Simulation summary

Co2PtPd [P4/mmm, #123], spins ferromagnetic | HSE06 hybrid DFT | net magnetization: 1.24 μB per atom
TiVS4 [P-3m1, #164] | MS-B86bl | net magnetization: 0.17 μB per atom
Sr2Co3Ag4 [Fmmm, #69] | DFT-LDA (remark: not the ground state) | net magnetization: 0.42 μB per atom
LiCaFeO3 [C2, #5] | HSE06 hybrid DFT | net magnetization: 0.00 μB per atom
RhCo7 [P-6m2, #187], +2.4% biaxial strain in the (11-20) plane, other dimensions held | DFT (PBEsol) | net magnetization: 1.55 μB per atom
MnFe2Ga [P4/mmm, #123] | r2SCAN meta-GGA | net magnetization: 2.04 μB per atom
Chevrel-phase UMo6S8, +2% biaxial strain in the (10-10) plane | PBEsol+D3(BJ)-ATM | net magnetization: 0.13 μB per atom
FePdPtAu5 [Pmm2, #25] | DFT (PBEsol) (remark: not the ground state) | net magnetization: 0.44 μB per atom
MnBr2Cl [Ama2, #40] | HSE12 | net magnetization: 1.00 μB per atom
FeSe [P63/mmc] | v2-sregTM | net magnetization: 1.02 μB per atom
Co3Cu3Sn2 [Amm2] | vdW-DF2 | net magnetization: 0.25 μB per atom
ilmenite-type MnGeO3 [R-3], -0.5% biaxial strain in the (0001) plane | r2SCAN meta-GGA | net magnetization: 0.00 μB per atom
Fe3Co4Si [Cmmm, #65] | DFT (PBEsol) | net magnetization: 1.69 μB per atom
MnAl6Sn2 [P-62m] | r²SCAN+rVV10 | net magnetization: 0.08 μB per atom
MnSb [Cmcm, #63] | DFT (PBEsol) | net magnetization: 1.43 μB per atom [expt.: MnSb (P63/mmc): saturation moment per atom = 1.76 μB (0 K)]
LuCr2AlO6 [R3, #146], on the lattice of ScCr2AlO6 | TASK | net magnetization: 0.60 μB per atom